DFT results

| Compound | Functional | Remark | Result |
|---|---|---|---|
| glassy Zn₀.₄₄Ga₀.₂₇W₀.₂Si₀.₀₉O₁.₆₂₅ | r2SCAN with HSE06's shift | a learned potential made the glass | calculated optical band gap (Tauc) 4.09 eV; n (λ = 633 nm) 1.895 |
| amorphous Ge13S50Te37 | r2SCAN with HSE06's shift | a learned potential made the glass; this method failed a lab check: Tauc gap, between like materials | calculated optical band gap (Tauc) 0.928 eV |
| amorphous N50B34Si16 at 3.116 g/cm³ | r2SCAN+rVV10 | a learned potential made the glass | E-modulus 363 GPa; average distance between bonded atoms 1.611 Å; per-atom formation energy -0.879 eV atom⁻¹; hydrostatic pressure 8.3 GPa |
| glassy As₂₅Se₃₀Si₄₅ | DFT (r2SCAN) | a learned potential made the glass | total dielectric constant (electronic + ionic) 10.7 |